[SG4] La3In2 (Immm, no. 71): heat of formation = -0.44 eV/atom
[r2SCAN+rVV10] theta-Al2Cu (I4/mcm): heat of formation = -0.16 eV/atom; vs experiment: formation enthalpy = -40.2 kJ/mol, or -0.139 eV/atom (θ)
[PET-OMAD-S (machine-learned potential)] LaAgMgIn4 (P4/mmm, no. 123): heat of formation = -0.29 eV/atom
[LDA] CdYSn2 (P4/mmm): heat of formation = -0.53 eV/atom
[PBEsol] MgTiCu4 (Cmmm): heat of formation = -0.09 eV/atom
[r2SCAN] PdPt3Ag2S6 (C2/m, no. 12): heat of formation = -0.42 eV/atom
[PBEsol] ordered Mg0.5Zn0.5Se (R-3m, no. 166): heat of formation = -0.81 eV/atom
[RPA@r2SCAN] Hf2AlB6 (P6/mmm, no. 191): heat of formation = -0.63 eV/atom
[optB86b-vdW] ScLiS2 (R-3m, no. 166): heat of formation = -1.74 eV/atom
[PBEsol] AgCuIn4 (P4/mmm): heat of formation = -0.03 eV/atom
[r2SCAN+rVV10] SrCa3Pt (Pm-3m, no. 221): heat of formation = -0.45 eV/atom
[r2SCAN+D3(BJ)-ATM] Al2ZnGeO6 (R3, no. 146): heat of formation = -2.54 eV/atom
[rev-vdW-DF2] BeCdGe2As4 (I-4, no. 82) (remark: doubtful: it includes the strain energy of another functional's geometry): heat of formation = -0.07 eV/atom
[PBEsol] Cs2PoBr5Cl (I4mm, no. 107): heat of formation = -1.34 eV/atom
[PET-OMAD-S (machine-learned potential)] Ti2MoAl5 (Pmmm, no. 47): heat of formation = -0.36 eV/atom
[optB86b-vdW] CaHAs (Pnma, no. 62): heat of formation = -0.71 eV/atom
[PET-OMat-S (machine-learned potential)] Sc4SiSeS2 (P2/m, no. 10): heat of formation = -1.54 eV/atom
[r2SCAN] ZrSnO4 (C2/c, no. 15): heat of formation = -2.74 eV/atom
[rSCAN] Au2CdSiSe4 (I-42m, no. 121) (remark: doubtful: it includes the strain energy of another functional's geometry): heat of formation = -0.28 eV/atom
[RPA@r2SCAN] B6As3PSb2 (P1, no. 1): heat of formation = -0.04 eV/atom
[PET-OMat-S (machine-learned potential)] Pb3STe2 (P-3m1, no. 164): heat of formation = -0.44 eV/atom
[HSE06] ZnInAlSe3S (P1, no. 1): heat of formation = -0.89 eV/atom
[PET-OMat-S (machine-learned potential)] Mg2CuInS4 (I-42m, no. 121): heat of formation = -0.95 eV/atom
[PET-MAD-S 1.6+D3(BJ) (machine-learned potential)] PbZn3Se4 (R3m, no. 160): heat of formation = -0.71 eV/atom
[r2SCAN+D3(BJ)] Hf2N2Se (P63/mmc): heat of formation = -1.94 eV/atom
[r2SCAN] ordered In0.75Al0.25P0.5Sb0.5 (P3m1, no. 156): heat of formation = -0.27 eV/atom
[SevenNet-l3i5 (machine-learned potential)] Sr4PbTe5 (I4/m, no. 87): heat of formation = -1.49 eV/atom
[HSE06] BaMoF6 (R-3, no. 148): heat of formation = -3.21 eV/atom
[r2SCAN+D3(BJ)-ATM] Zr3GaN (Cmcm, no. 63): heat of formation = -1.22 eV/atom
[PBEsol] Al2AsSb (C222): heat of formation = -0.26 eV/atom
[PBEsol] In2Ga4PAs5 (Pmm2): heat of formation = -0.27 eV/atom
[PET-MAD-S 1.6 (machine-learned potential)] ScZrIn6 (P4/mmm, no. 123): heat of formation = -0.36 eV/atom